DFT results

1. ZrTi6N7 in No. 12, -0.8% isotropic strain within the (001) plane: DFT-r2SCAN DOS within ~0.4 eV of E_F 0.396 states/eV per atom, energy relative to the unstrained structure 2.477 meV/atom, mean in-plane stress σ_∥ (positive = tensile) -4.708 GPa